Cd2HgF6 [Immm]
functional: PET-MAD-S 1.6 (machine-learned potential)
shear modulus (Hill average): 30.99 GPa
Young's modulus (Hill average): 84.91 GPa
Poisson's ratio (Hill average): 0.370
longitudinal speed of sound in a polycrystal: 4.496 km/s
transverse speed of sound in a polycrystal: 2.043 km/s
elastic Debye temperature: 288.7 K

cubic AcLa3 [Pm-3m, cubic]
functional: PET-OMat-S (machine-learned potential)
shear modulus (Hill average): 10.15 GPa
Young's modulus (Hill average): 26.28 GPa
highest zone-centre vibration of the computed cell: 78.41 cm⁻¹
energy of mixing from Ac and La in the Fm-3m structure: 9.273 meV/atom
Poisson's ratio (Hill average): 0.294
longitudinal speed of sound in a polycrystal: 2.251 km/s

cubic Zr2SrBaO6 [Fm-3m, cubic]
functional: SevenNet-0 (machine-learned potential)
shear modulus (Hill average): 87.36 GPa
Young's modulus (Hill average): 220.6 GPa
elastic constant C11: 298.2 GPa
elastic constant C12: 83.29 GPa
elastic constant C44: 76.03 GPa
highest zone-centre vibration of the computed cell: 804.2 cm⁻¹

monoclinic MgSrO4 [P2_1/c, monoclinic]
functional: SevenNet-0 (machine-learned potential)
shear modulus (Hill average): 22.56 GPa
Young's modulus (Hill average): 61.41 GPa
highest zone-centre vibration of the computed cell: 897.8 cm⁻¹
Poisson's ratio (Hill average): 0.361
longitudinal speed of sound in a polycrystal: 5.136 km/s
transverse speed of sound in a polycrystal: 2.394 km/s